First-principles data

r2SCAN on HSE06 geometries gives In on Si's site next to Zn on Si's site in diamond cubic Si (Fd-3m) (charge 0, spin 1/2, about Cs symmetry, nucleus: Zn with 3 Si at 2.32 to 2.38 Å and 1 In at 2.89 Å, part of the defect, 2.38 Å from the atom with the most spin) (remark: the cell is far too small for this state) a ⁶⁷Zn electric quadrupole coupling e²qQ/h of 59.6 MHz and an integrated spin magnetization in the atom's Voronoi volume of 0.064 electrons.

PBEsol on HSE06 geometries predicts that the nitrogen interstitial in O1 Zn1 (charge +1, spin 1, about Cs symmetry, nucleus: Zn with 3 O at 1.92 to 1.93 Å and 1 N at 2.07 Å, 2.07 Å from the atom with the most spin, mean of 2 alike) has a ⁶⁷Zn electric quadrupole coupling e²qQ/h of 35.8 MHz and an integrated spin magnetization in the atom's Voronoi volume of 0.062 electrons.

DD-PBE0 on HSE06 geometries predicts that nitrogen replacing oxygen in Ga1 In1 O4 Zn1 (P2/m) (Ga and Zn ordered in rows, charge +1, spin 1, on the O site with 2 Ga and 2 Zn at a mean 1.99 Å, about Cs symmetry, nucleus: Zn with 3 O at 1.95 to 1.97 Å and 1 N at 2.04 Å, 2.04 Å from the atom with the most spin, mean of 2 alike) (remark: this charge is never the stable one) has a ⁶⁷Zn electric quadrupole coupling e²qQ/h of 22.4 MHz and an integrated spin magnetization in the atom's Voronoi volume of 0.050 electrons.

DD-PBE0 on HSE06 geometries gives Zn on Si's site in 4H-SiC (P63mc) (4H polytype, charge 0, spin 1, on the hexagonal site of Si, about Cs symmetry, nucleus: Zn with 4 C at 1.96 to 2.12 Å, part of the defect, 2.12 Å from the atom with the most spin) a ⁶⁷Zn electric quadrupole coupling e²qQ/h of -40.8 MHz and an integrated spin magnetization in the atom's Voronoi volume of 0.155 electrons.

r2SCAN on HSE06 geometries predicts that zinc replacing indium in bixbyite In$_2$O$_3$ (Ia-3) (charge +1, spin 1, on the In site with 6 O at a mean 2.19 Å, about C2 symmetry, nucleus: Zn with 4 O at 1.97 to 2.11 Å, part of the defect, 2.6 Å from the atom with the most spin) (remark: a lower, rearranged state exists) has a ⁶⁷Zn electric quadrupole coupling e²qQ/h of -7.96 MHz and an integrated spin magnetization in the atom's Voronoi volume of 0.022 electrons.

DD-PBE0 on HSE06 geometries predicts that zinc replacing silicon in α-quartz SiO$_2$ (P3$_2$21) (charge -1, spin 1/2, about C2 symmetry, nucleus: Zn with 4 O at 1.84 to 1.86 Å, part of the defect, 1.84 Å from the atom with the most spin) has a ⁶⁷Zn electric quadrupole coupling e²qQ/h of -24.2 MHz and an integrated spin magnetization in the atom's Voronoi volume of 0.150 electrons.